Calculated properties

monoclinic hafnium dioxide, aluminum–yttrium complex (Al_Hf–Y_Hf), charge -1, spin 1/2, about C1 symmetry, nucleus: Hf with 7 O at 2.07 to 2.21 Å, 3.17 Å from the atom with the most spin | HSE06 (remark: this charge is never the stable one; the isotropic part lacks core polarization) | ¹⁷⁷Hf principal hyperfine coupling constant (smallest in magnitude) -8.02 MHz | intermediate-magnitude principal value of the ¹⁷⁷Hf hyperfine tensor -8.32 MHz | principal component of A(¹⁷⁷Hf) with the largest absolute value -9.31 MHz